Simulation summary

Pm-3m LaPd3(111) on P63/mmc BN(0001) by r2SCAN+rVV10 with HSE06 band edges (remark: this method failed a lab check: a barrier's change between two metals on one substrate) → electron injection barrier 1.61 eV, hole injection barrier 3.91 eV
P41212 Ti5Si4(100) on I41/amd LuVO4(100) by r2SCAN+rVV10 with HSE06 band edges (remark: this method failed a lab check: a barrier's change between two metals on one substrate) → electron injection barrier 0.50 eV, hole injection barrier 3.92 eV
rhombohedral Bi3Se4(0001)/trigonal SnSe2(0001) interface by r2SCAN+rVV10 with HSE06 band edges (remark: this method failed a lab check: a barrier's change between two metals on one substrate) → electron injection barrier 0.18 eV, hole injection barrier 1.09 eV
Lu3Si5 on ZnTe(110) by r2SCAN with HSE06 band edges (remark: this method failed a lab check: a barrier's change between two contacts on one III–V crystal; this method failed a lab check: a barrier's change between two nitrides or other such compounds on Si or Ge) → electron injection barrier 0.99 eV, hole injection barrier 0.97 eV
film of WB on CdS(0001) by r2SCAN with HSE06 band edges (remark: this method failed its lab check) → electron injection barrier 0.38 eV, hole injection barrier 1.78 eV
Pm-3m FeCo(110) on F-43m BAs(110) by r2SCAN+rVV10 with HSE06 band edges (remark: this method failed a lab check: a barrier's change between two metals on one substrate) → electron injection barrier 1.22 eV, hole injection barrier 0.53 eV
TiN(110)/monolayer MoSe2 junction by r2SCAN+rVV10 with HSE06 band edges (remark: this method failed a lab check: a barrier's change between two contacts, against spectra) → electron injection barrier 0.441 eV, hole injection barrier 1.364 eV
film of NbC on β-Ga2O3(001) by r2SCAN with HSE06 band edges (remark: this method failed its lab check) → electron injection barrier 0.15 eV, hole injection barrier 4.03 eV
amorphous Nb0.7La0.3O2.2 on 4H-SiC by r2SCAN with hybrid band edges (remark: a learned potential made the glass; this method failed a lab check: barrier for electrons) → CBO (Nb0.7La0.3O2.2 relative to 4H-SiC) -0.07 eV
film of PdCu on Ge(100) by r2SCAN with HSE06 band edges (remark: this method failed its lab check) → electron injection barrier 0.60 eV, hole injection barrier 0.05 eV
C49 ZrSi2(021)/cubic GaP(110) interface by r2SCAN+rVV10 with HSE06 band edges (remark: this method failed a lab check: a barrier's change between two metals on one substrate) → electron injection barrier 0.99 eV, hole injection barrier 1.22 eV
film of Zr3Co on AlN(0001) by r2SCAN with HSE06 band edges (remark: this method failed its lab check) → electron injection barrier 2.86 eV, hole injection barrier 2.75 eV